Calculated properties

Ag1 Au2 Ga2 Mg1 Y3 [Amm2] was studied in r²SCAN, where its shear modulus equals 29.9 GPa, its Young's modulus E equals 80.5 GPa, its negative ratio of transverse to axial strain equals 0.34, its crystallographic density D$_{x}$ equals 8.04 g/cm^3, its bulk modulus of elasticity equals 86.1 GPa and its universal elastic anisotropy (A$_{U}$) equals 3.2.